First-principles data

MoNiSi [F-43m], substitutional Fe on the Ni site (FeNi), on 1 of 8 sublattice sites | rSCAN (remark: doubtful: it includes the strain energy of another functional's geometry) | energy of substitution -0.17 eV
CsCl-type CsI [Pm-3m], (110) face, 12.7 Å slab | rSCAN (remark: doubtful: it includes the strain energy of another functional's geometry) | surface energy σ 0.13 J/m^2
theta-TaN [P-6m2], (11-20) face, 5.9 Å slab | PBEsol | work function Φ 4.44 eV [lab value: TaN (phase not stated): work function = 4.3 eV (film, approximate, gate metal)]
Y2TeO6 [R-3] | PBEsol | length of lattice vector a 5.963 Å | c-axis lattice parameter 15.03 Å